First-principles data

compound; case; functional; remark; quadrupole coupling C_Q of ¹⁷O [MHz]
InGaZnO₄ in the amorphous phase; "O atom (bonded to 1 In, 2 Ga and 1 Zn; 3.36 Å from the defect) at an O vacancy holding one H (charge -1; as H on metal; the missing O was bonded to 1 In, 2 Ga and 1 Zn; nearest metals Ga at 2.0 Å, Zn at 2.0 Å, Ga at 2.2 Å, In at 2.4 Å and Zn at 3.3 Å)"; LAK on r²SCAN geometries; "such values missed their lab check; a learned potential made the glass; it may ionize in a larger cell; metals trap two of the electrons, and in HSE06 such forms are almost never as stable as charge +1"; -3.07